Simulation summary

According to DFT-PBEsol, tetragonal La₂CuGaSb (P4/mmm) (remark: without LO-TO splitting) has a highest optical phonon frequency at Γ of 386 cm^-1.